Simulation summary

Formula & Symmetry & System & Method & Remark & Electron effective mass [electron masses] \\
\hline
tetragonal lithium mercury iodide Li$_2$HgI$_4$ & P$\bar{4}$2m & - & DFT-PBE & doubtful & 0.29 \\
CdGeBrCl$_5$ & - & two-dimensional (2D) nanosheet & optB88-vdW & - & 2.70 \\
AlIn2GaSe4 & - & sheet & DFT-PBE & - & 0.19 \\
orthorhombic ordered Cd$_{0.25}$Hg$_{0.75}$I$_{1.25}$Br$_{0.75}$ & Pmm2 & - & PBE+D3(BJ) & - & 0.21 \\